Calculated properties

We ran GGA-PBE on In$_{3}$PAs$_{2}$ [P3m1, #156] and found that its ΔE$_{f}$ is -0.23 eV atom⁻¹.

When Ga5P3Sb2 [R3m] is calculated with WC, the ΔE$_{f}$ is -0.21 eV atom⁻¹.

When WSe3 [Pm-3m] is calculated with PET-MAD-S 1.6 (machine-learned potential), the Voigt–Reuss–Hill shear modulus is 22.73 GPa, the Hill-averaged Young's modulus is 62.26 GPa, the elastic tensor component C$_{11}$ is 176.4 GPa, the elastic tensor component C$_{12}$ is 31.25 GPa and the elastic tensor component C$_{44}$ is 7.61 GPa.

We ran GGA-PBE on a free-standing 2D crystal of NbW$_{2}$S$_{5}$Se and found that its a-axis length is 3.273 Å, its b is 17.00 Å, its average nearest-neighbour interatomic distance is 2.438 Å and its thickness excluding van der Waals radii is 3.311 Å.